Calculated properties

GGA-PBE run on Nd2CoO4 [#139] finished: volume = 12.7 Å^3/atom
GGA-PBE run on In3GaO6 [#146], uniaxially strained by -2.4% along [0001] finished: volume = 12.2 Å^3/atom